Calculated properties

At the r²SCAN+rVV10 level, CaYCuBr<sub>6</sub> (#5) shows a crystallographic density D<sub>x</sub> of 4.04 g/cm^3, a ΔE vs. competing phases of 44 meV/atom and an E<sub>coh</sub> per atom of 3.92 eV/atom.

At the r²SCAN+rVV10 level, Ti<sub>9</sub>Mo<sub>2</sub>Re<sub>6</sub>Cd<sub>2</sub> (#139) shows a heat of formation of -0.29 eV/atom.